triclinic C<sub>4</sub>H<sub>4</sub>GaI<sub>3</sub>N<sub>2</sub> in P-1, No. 2
functional: HSE06+D3(BJ)
remark: doubtful
effective mass of electrons: 5.05 m0

orthorhombic Mo2 Pd1 Pt7 W2 in Pmm2, No. 25, under biaxial strain of +0.75% in the (001) plane
functional: r²SCAN
unit-cell parameter a: 2.786 Å
unit-cell parameter b: 3.992 Å
unit-cell edge length c: 16.51 Å
density: 18.38 g/cm³
average nearest-neighbour interatomic distance: 2.726 Å
shortest Pt–neighbor distance in the first coordination shell: 2.696 Å

tetragonal Au2 Fe1 Ni1 in P4mm, No. 99
functional: PBEsol
remark: without LO-TO splitting
ω<sub>max</sub>(Γ): 233 cm^-1

monoclinic C3 Lu1 Ti3 in Cc, No. 9
functional: r²SCAN
mean distance d<sub>avg</sub> of the 3 nearest atoms from the Ti site: 2.121 Å

trigonal Cd2 Cs1 P1 Rb1 Sb1 in P-3m1, No. 164, lattice parameters set to CsRbZn<sub>2</sub>SbP values
functional: PBEsol
D(E) averaged from about 0.4 eV below to about 0.4 eV above E<sub>F</sub>: 0.172 states/eV per atom
Hill-averaged shear modulus G<sub>H</sub>: 14.48 GPa
isotropic Young's modulus in the Voigt–Reuss–Hill (VRH) scheme: 38.77 GPa
C<sub>11</sub>: 73.11 GPa
C<sub>12</sub>: 40.74 GPa
C<sub>13</sub>: 25.92 GPa

ZrTiTe4 in P2/m, +2.4% biaxial strain in the (100) plane
functional: r2SCAN+D3(BJ)
average volume per atom: 30 A^3/atom

SiTe in Cmc21, started as Cmc21
functional: r2SCAN+rVV10
Hill-averaged shear modulus G<sub>H</sub>: 18.30 GPa
isotropic Young's modulus in the Voigt–Reuss–Hill (VRH) scheme: 45.17 GPa
VRH Poisson's ratio: 0.234

cubic Ag1 Au2 Pd1 in Fm-3m, No. 225
functional: PBEsol+DMFT
calculated band gap: 0.0 eV

CsKIn2F6 in R3, +2.4% biaxial strain in the (10-10) plane, other dimensions held
functional: HSE06
calculated band gap: 4.3 eV

SiGe in P-4m2, +1.5% biaxial strain in the (100) plane, other dimensions held
functional: PBEsol
median photon energy of the optical transitions: 3.365 eV
E(ε) − E(0): 5.909 meV atom⁻¹
avg. in-plane stress (+ = tension): 2.870 GPa

C12H8AgN5O3 in C2, at 4 GPa
functional: LDA
effective mass of electrons: 1.87 m0

hexagonal O3 Pb1 Rh1 in P6<sub>3</sub>/mmc, No. 194, lattice parameters set to BaRhO<sub>3</sub> values
functional: r²SCAN
optical reflectance for 589 nm light: 22.92 %
refractive index at a wavelength of 589 nm: 2.587
optical extinction coefficient at a wavelength of 589 nm: 0.747
refractive index at a wavelength of 193 nm: 1.419

LaTaO4 in Cmc21
functional: HSE06+BSE
remark: doubtful
binding energy of the lowest Q = 0 exciton: 0.428 eV
index of refraction n at a wavelength of 589 nm accounting for electron-hole attraction: 2.244

cubic Ru7 Ti1 in Fm-3m, No. 225
functional: RPA@PBEsol
remark: doubtful: it includes the strain energy of another functional's geometry
ΔE<sub>f</sub>: -0.1 eV per atom

tetragonal Hg1 Se4 Zn3 in P-4m2, No. 115
functional: BLYP
C<sub>13</sub>: 48.61 GPa
C<sub>33</sub>: 76.62 GPa
C<sub>44</sub>: 26.73 GPa
VRH Poisson's ratio: 0.344
speed of sound (longitudinal, polycrystalline): 3.757 km s⁻¹
shear sound speed (polycrystalline): 1.832 km s⁻¹

hexagonal Co1 Ga2 Hf6 in P-62m, No. 189, 4 GPa
functional: r²SCAN
D(E) averaged from about 0.2 eV below to about 0.2 eV above E<sub>F</sub>: 0.987 states/eV per atom

trigonal Al1 As1 In2 N2 in P3m1, No. 156, under biaxial strain of +2% in the (0001) plane
functional: GAM
average volume per atom: 19 A^3/atom

Au8Ag2InGa in C2/m, C2/m order
functional: PET-MAD-S 1.6 (machine-learned potential)
average volume per atom: 18 A^3/atom

monoclinic Hf1 S8 Sn2 Zr1 in C2/m, No. 12, +2.4% biaxial (001) strain at constant perpendicular cell length
functional: r²SCAN
effective mass of electrons: 0.23 m0

monoclinic O6 Pt1 Y2 Zn1 in C2/m, No. 12
functional: HSE06
calculated direct gap E<sub>g</sub>,dir: 3.608 eV
directionally averaged hole effective mass (harmonic mean): 1.593 m0

rhombohedral Mg1 S1 Se1 Sr1 in R3m, No. 160
functional: LDA+U
calculated band gap: 2.3 eV

hexagonal Ge1 Pt1 Zn2 in P6<sub>3</sub>/mmc, No. 194
functional: LDA
calculated band gap: 0.0 eV

tetragonal C1 N1 Ti1 Zr1 in P4mm, No. 99
functional: PET-OMat-S (machine-learned potential)
average volume per atom: 11 A^3/atom

ZnSb2O6 in C2/m
functional: r²SCAN
density: 6.136 g/cm³
average nearest-neighbour interatomic distance: 1.934 Å
unit-cell parameter a: 9.911 Å
unit-cell parameter b: 3.826 Å
unit-cell edge length c: 6.504 Å
interaxial angle β in the conventional cell: 117.3 °
observed: ZnSb2O6 (ordonezite, P42/mnm): density = 6.64 g/cm³

tetragonal Fe4 S1 Te3 in P4mm, No. 99, under biaxial strain of +4.5% in the (001) plane
functional: rev-vdW-DF2
(001) out-of-plane strain: -3.867 %

C2H8Cl2N4S2Zn in P-1
functional: HSE06+D3
density: 1.870 g/cm³
average nearest-neighbour interatomic distance: 1.317 Å
unit-cell parameter a: 6.804 Å
unit-cell parameter b: 7.178 Å
unit-cell edge length c: 11.95 Å
average distance from the S site to the atoms in its nearest-neighbour shell: 1.719 Å

Al5GaSb5As in P1
functional: PET-OMAD-S+D3(BJ) (machine-learned potential)
Hill-averaged shear modulus G<sub>H</sub>: 29.14 GPa
isotropic Young's modulus in the Voigt–Reuss–Hill (VRH) scheme: 74.67 GPa
VRH Poisson's ratio: 0.281
empirical Vickers hardness estimate: 4.400 GPa
speed of sound (longitudinal, polycrystalline): 4.585 km s⁻¹
shear sound speed (polycrystalline): 2.530 km s⁻¹

V2NiRh in Cmcm, +2% uniaxial strain along [100]
functional: r²SCAN
unit-cell parameter a: 5.952 Å
unit-cell parameter b: 6.408 Å
unit-cell edge length c: 5.323 Å
density: 8.619 g/cm³
average nearest-neighbour interatomic distance: 2.484 Å
shortest V–neighbor distance in the first coordination shell: 2.389 Å

orthorhombic Lu2 Nb1 O7 Y1 in Cmcm, No. 63
functional: MACE-MPA-0 (machine-learned potential)
average volume per atom: 13 A^3/atom

orthorhombic Cu1 Fe1 Nb3 in Fmmm, No. 69
functional: PET-OMat-S (machine-learned potential)
ΔE<sub>f</sub>: 0.2 eV per atom

rhombohedral Cu1 Hf2 O6 Zn1 in R3, No. 146
functional: PBEsol
net spin moment: 0.1 Bohr magnetons per atom

delafossite copper indium oxide, strained +1.12% in shear between [0001] and [11-20]
functional: HSE06
average nearest-neighbour interatomic distance: 1.924 Å
shortest O–neighbor distance in the first coordination shell: 1.838 Å
maximum first-shell O–neighbour separation r<sub>max</sub>: 1.838 Å